DFT results

We ran SevenNet-l3i5 (machine-learned potential) on NbMn8Ni3 (space group P3m1) and found that its VRH shear modulus G is 76.35 GPa, its polycrystalline Young's modulus (Hill) is 208.5 GPa, its single-crystal elastic constant C11 is 363.6 GPa, its single-crystal elastic constant C12 is 220.4 GPa, its single-crystal elastic constant C13 is 192.5 GPa and its single-crystal elastic constant C33 is 387.9 GPa.